Computed values

With r2SCAN+SOC, we obtain for In2GaNSb2 [P3m1] (+3% biaxial strain in the (11-20) plane) a mean atomic volume of 26.9 A^3/atom.
Calculations on GeSi5C2 [Pmm2] (ε_[100] = +3.6%, uniaxial) with DFT-r2SCAN yield a mean atomic volume of 15.2 A^3/atom.
With DFT-HSE06, we obtain for BaIrSiO6 [P312] (+1% uniaxial strain along [11-20]) a mean atomic volume of 13.8 A^3/atom.
With DFT-PBEsol, we obtain for CsK2AgO2 [I4/mmm] a mean atomic volume of 23.2 A^3/atom.